First-principles data

Y2ReC2 [Pnma] by r²SCAN+rVV10 -> bulk modulus B 131 GPa
orthorhombic Ga2Sc [Imma] by r²SCAN+rVV10 -> formation energy per atom -0.64 eV atom⁻¹